First-principles data

According to HSE06 ΔSCF, a Si atom (bonded to 4 O at 1.61 to 1.62 Å; 5.6 Å into the amorphous SiO2 from the interface at the C face (000-1) of 4H-SiC) in a stack of SiO₂ on the {0001} faces of 4H-SiC (structural model 3) (remark: atoms' shifts narrowly missed their lab check; one small model of the interface; the frozen core made Si's shifts 12% too large in test molecules; includes this model's interface dipole) has a Si 2p core-level shift with respect to the mean binding energy in the 4H-SiC interior of 3.01 eV. At the r²SCAN-D4//ωB97X-D3(BJ) level, the electron-attachment-induced cleavage of vapor-phase SnH₂(CF₃) into neutral SnH(CF₃) and the atomic hydrogen anion (remark: not checked against measurements) shows a thermochemical threshold at 0 K of 1.33 eV. At the ωB97M-V//ωB97X-D3(BJ) level, GeCl⁻ formation by gas-phase elimination of atomic Cl from GeCl₂⁻ (remark: not checked against measurements) shows a fragmentation energy at 0 K of 4.27 eV. According to ωB97M-V//ωB97X-D3(BJ), the gas-phase dissociation PO(OMe)⁻ → P(OMe)⁻ + O (remark: not checked against measurements) has a fragmentation energy at 0 K of 6.74 eV. At the GGA-PBEsol level, Li5Sn2 (R-3m) (r2SCAN structure) shows an average Fermi velocity of 8.59 ×10⁵ m/s. According to PBEsol ΔSCF on r²SCAN+rVV10 geometries, a Cl atom (bonded to Hf, and to Hf of the surface) of intact adsorbed HfCl4 on fluorinated m-HfO₂(-111) at a coverage of 18.3 F atoms nm⁻² (0.76 nm⁻² coverage) (remark: its lab check passed, but had no case like this; the surface is metastable, as it has a lower form; partly dissociated, with a bond stretched by over 18%; a bond of the surface opens) has a Cl 2p3/2 BE (vs. E_vac of the adsorbate-free surface, one-point calibration to experiment) of 205.38 eV. At the DFT-LDA level, zinc and niobium co-doped zinc blende GaN, 25 at.% Zn and 12.5 at.% Nb on the cation sublattice (fully relaxed Ga₃₀Zn₁₂Nb₆N₄₈ supercell, one special quasi-random structure) (remark: not checked against measurements) shows an energy referenced to the wurtzite polymorph of 38.3 meV per formula unit. According to rev-vdW-DF2, I in place of one Ru atom 0.7 Å below the Ru(10-10) surface (I relaxes off the site) (remark: this method missed its lab check on pure metals) has a substitutional formation energy E_f (μ_I from gaseous HI minus 1/2 H₂, μ_Ru from bulk solid Ru) of -1.54 eV and an energy of segregation from the corresponding site 4.6 Å deep to this site (negative if favorable) of -5.19 eV. At the ωB97M(2)//PBE0-D3(BJ) level, the gas-phase reaction Si(OMe)3(OAc) → Si(OMe)3 + OAc (remark: not checked against measurements) shows a bond-breaking enthalpy at 298 K of 529.7 kJ/mol. At the RPBE//r²SCAN+rVV10 level, the reaction H2(g) → H* + H* (dissociative adsorption; H goes to the In adatom and H to the In rest atom) at an adatom and the nearest rest atom (bare In and bare In) on clean (2×2)-reconstructed InN(0001) with indium adatoms (A = 1.30 nm² per surface cell) (remark: r2SCAN+rVV10 missed its lab check on barriers; its electronic state is in doubt; the path was followed in a higher electronic state) shows a ΔE‡ measured from the infinitely separated reactants of 0.78 eV. At the LC-ωPBE-D3(BJ)/SMD//B3LYP-D4 level, SiGe etching by aqueous OH⁻ plus N(CH₃)₄⁺ (cluster Ge(SiH₃)(OH)₂-SiH₃, Ge-Si bond broken) (1 M pre-complexed etchant, +3 explicit H2O, associative route) (remark: this method missed its lab check) shows a G(product complex) − G(separated reactants) at 25 °C of -18.0 kJ/mol. According to GGA-PBEsol, Mn on Co's site next to a vacancy of Co in hcp Co (P63/mmc) (in the lowest form on its migration path) (remark: a rival form or path lies close; a doubtful electronic state; the same calculation in RPBE missed its lab check) has a minimum principal component of the elastic dipole tensor (positive = expansive) of -6.9 eV, a second-largest principal component of the elastic dipole tensor (positive if the defect expands the lattice) of -6.1 eV and a highest principal component of the elastic dipole tensor, P_max (positive for expansion of the host) of -5.4 eV. According to HSE06 ΔSCF on r²SCAN+rVV10 geometries, a C atom (in C5H9O2; bonded to H, O and 2 C) of reacted acetylacetone (enol) (turned into C5H9O2 (with H from the slab, on Si)) on Si0.5Ge0.5(100)-(2×1), with one H on each dimer atom (coverage 0.82 per nm²) (remark: one random arrangement of the alloy; other products may be lower) has a C 1s BE (vs. E_vac of the adsorbate-free surface, one-point calibration to experiment) of 291.01 eV. At the ωB97M-V/SMD//B3LYP-D4 with no outer waters level, aqueous-phase [Ru(OH)(H₂O)₅]2+ (octahedral structure, 2S + 1 = 2) shows an IAO charge on Ru of 1.37 e, an average intrinsic atomic orbital (IAO) charge per coordinated water molecule of 0.21 e, a sum of IAO atomic charges over the OH ligand of -0.44 e, a net atomic charge of the most positive H from IAO population analysis of 0.451 e and a spin density condensed to the ruthenium atom of 0.84. At the r²SCAN level, an O atom (bonded to 3 In and 1 Zn; 3.07 Å from the defect) at an O vacancy holding one H (charge -1; as H on metal; the missing O was bonded to 3 In and 1 Ga; nearest metals In at 1.6 Å, In at 1.7 Å, In at 2.5 Å, In at 3.3 Å and In at 3.4 Å) in amorphous In-Ga-Zn oxide (In:Ga:Zn = 4:1:1) (remark: such values missed their lab check; a learned potential made the glass; it may ionize in a larger cell; metals trap two of the electrons, and in HSE06 such forms are almost never as stable as charge +1) shows a ¹⁷O C_Q of 3.59 MHz and a quadrupolar asymmetry parameter ηQ of 0.35. According to scalar-relativistic CCSD(T), an isolated N⁰–Lu⁰ atom pair (collision: head-on, energy: CM frame, electronic state: lowest found) (remark: not checked against measurements; less sure, as one determinant describes the pair poorly) has a r_min at 1 eV of 1.429 Å, a r_min at 3 eV of 1.367 Å, a r_min at 10 eV of 1.231 Å and a r_min at 30 eV of 1.054 Å.